HSE06+SOC predicts that the Ge₀.₉₀₆₂₅Si₀.₀₉₃₇₅–Ge heterointerface, (001) orientation, at the in-plane lattice constant of Ge has a ΔEc (Ge relative to Ge0.90625Si0.09375) of -0.000428 eV, a ΔEv (Ge0.90625Si0.09375 relative to Ge) of -0.0603 eV, a calculated band gap Eg of Ge0.90625Si0.09375 of 0.776 eV and a calculated band gap Eg of Ge of 0.716 eV. HSE06+SOC predicts that the Ga₀.₅₆₂₅In₀.₄₃₇₅Sb–In₀.₇₅Al₀.₁₂₅Ga₀.₁₂₅As₀.₇₅Sb₀.₂₅ heterointerface, (001) orientation, at the in-plane lattice constant of In₀.₂₅Al₀.₇₅Sb has a ΔEc (In0.75Al0.125Ga0.125As0.75Sb0.25 relative to Ga0.5625In0.4375Sb) of -0.500 eV, a ΔEv (Ga0.5625In0.4375Sb relative to In0.75Al0.125Ga0.125As0.75Sb0.25) of 0.324 eV, a calculated band gap Eg of Ga0.5625In0.4375Sb of 0.256 eV and a calculated band gap Eg of In₀.₇₅Al₀.₁₂₅Ga₀.₁₂₅As₀.₇₅Sb₀.₂₅ of 0.0811 eV.